{"formula": "Pm-3m ThTe(110) on Pm-3m Ca3PN(110)", "xc": "r²SCAN+rVV10", "remark": "this method failed a lab check: work of separation", "separation work [J m-2]": 1.15}
{"formula": "scheelite ZrGeO₄(001)/orthorhombic ScAlN₂(010) [wurtzite (10-10)] heterojunction", "xc": "r²SCAN+rVV10 with HSE06 band edges", "valence band discontinuity ΔE_v (positive if higher in ZrGeO₄) [eV]": -2.62, "conduction band discontinuity ΔE_c (positive if higher in ZrGeO₄) [eV]": -1.01}
{"formula": "cubic ScN(100) with a zircon-type YVO₄(110) overlayer", "xc": "r²SCAN+rVV10", "separation work [J m-2]": 1.11, "d_min (film–substrate) [angstrom]": 1.75, "interface dipole [eV]": 0.508}
{"formula": "tetragonal CuInSe₂(110) with a tetragonal Ba₂CaWO₆(112) overlayer", "xc": "r²SCAN+rVV10", "separation work [J m-2]": 0.788, "d_min (film–substrate) [angstrom]": 1.93, "interface dipole [eV]": -1.17}
{"formula": "1L phosphorene supported on IrO₂(110)", "xc": "r²SCAN+rVV10", "remark": "the sheet didn't stay whole", "ideal work of separation (unrelaxed) [J m-2]": 2.29, "interlayer spacing at the contact [angstrom]": 1.37, "WF of the contact [eV]": 6.00, "sheet-induced vacuum level shift [eV]": -1.62}
{"formula": "LaYN₂ (lanthanum yttrium nitride)", "sg": "P4/mmm, No. 123", "xc": "r²SCAN", "shear modulus G [GPa]": 92, "Young's modulus E [GPa]": 228}
{"formula": "orthorhombic K₂PtS₂(001) covered by face-centered cubic Au(111)", "xc": "r²SCAN+rVV10 with HSE06 band edges", "remark": "this method failed a lab check: a barrier's change between two metals on one substrate", "Schottky barrier Φ_n [eV]": 1.88, "Schottky barrier Φ_p [eV]": 0.525}
{"formula": "monoclinic Mg₃P₂O₈(011) with an orthorhombic NiSi(111) overlayer", "xc": "r²SCAN+rVV10", "remark": "this method failed a lab check: work of separation", "separation work [J m-2]": 0.633}
{"formula": "hexagonal WS₂(0001) with a cubic ScPt(111) overlayer", "xc": "r²SCAN+rVV10", "d_min (film–substrate) [angstrom]": 2.58, "interface dipole [eV]": -1.61}
{"formula": "orthorhombic Sr₃Sn₂O₇(100) covered by tetragonal Ta₂B(001)", "xc": "r²SCAN+rVV10 with HSE06 band edges", "remark": "this method failed a lab check: a barrier's change between two metals on one substrate", "Schottky barrier Φ_n [eV]": -0.0855, "Schottky barrier Φ_p [eV]": 4.22}
{"formula": "tetragonal TaO₂(100) with a tetragonal Mo₅Ge₃(101) overlayer", "xc": "r²SCAN+rVV10", "separation work [J m-2]": 2.17, "d_min (film–substrate) [angstrom]": 2.03, "Φ(Mo₅Ge₃) − Φ(TaO₂) [eV]": -0.188}
{"formula": "orthorhombic GeSe(100) covered by tetragonal NbP(001)", "xc": "r²SCAN+rVV10 with HSE06 band edges", "remark": "this method failed a lab check: a barrier's change between two metals on one substrate", "Schottky barrier Φ_n [eV]": 0.133, "Schottky barrier Φ_p [eV]": 1.20}
{"formula": "body-centered cubic Ra(110) with a rhombohedral Pt₂Te₃(0001) overlayer", "xc": "r²SCAN+rVV10", "separation work [J m-2]": 1.10, "d_min (film–substrate) [angstrom]": 3.35, "Φ(Pt₂Te₃) − Φ(Ra) [eV]": 2.32}
{"formula": "Zr₃Sc/Al₂O₃ stack", "xc": "r²SCAN with HSE06 band edges", "remark": "a learned potential made the glass; doubtful", "Schottky barrier Φ_p [eV]": 4.91}
{"formula": "cubic SrZrO₃(110) with an orthorhombic CaZrO₃(001) overlayer", "xc": "r²SCAN+rVV10", "separation work [J m-2]": 3.08, "d_min (film–substrate) [angstrom]": 2.09, "interface dipole [eV]": -0.306}
{"formula": "Fm-3m Ag(111) on Fddd Ag2SeO4(001)", "xc": "r²SCAN+rVV10", "remark": "this method failed a lab check: work of separation", "separation work [J m-2]": 1.18}